Task: estimate the optB88-vdW result for TiAu4 [I4/m] (remark: without LO-TO splitting).
Answer: highest zone-center phonon 199 cm⁻¹

Q: What does SevenNet-l3i5 (machine-learned potential) give for Zn2SnGeAs4 [I-4, No. 82] (remark: without LO-TO splitting)?
A: The highest zone-center phonon is 223 cm⁻¹.

Task: estimate the PET-MAD-S 1.6 (machine-learned potential) result for zirconium dialuminide (ZrAl2) [P6/mmm, No. 191] (remark: without LO-TO splitting).
Answer: highest zone-center phonon 399 cm⁻¹

Q: What does PBEsol give for BeZnSe2 [P-4m2, No. 115] (remark: without LO-TO splitting)?
A: The highest zone-center phonon is 516 cm⁻¹.

Q: What does PBEsol give for LiAuAs2 [C2/m, No. 12] (remark: without LO-TO splitting)?
A: The highest zone-center phonon is 371 cm⁻¹.

Task: estimate the PBEsol result for Si5Sn [P3m1, No. 156] (remark: without LO-TO splitting).
Answer: highest zone-center phonon 481 cm⁻¹

Task: estimate the LDA result for CsCa4P2As [P4/mmm, No. 123] (remark: without LO-TO splitting).
Answer: highest zone-center phonon 291 cm⁻¹

Q: What does rVV10 give for Ca2LaO2 [R-3m, No. 166] (remark: without LO-TO splitting)?
A: The highest zone-center phonon is 317 cm⁻¹.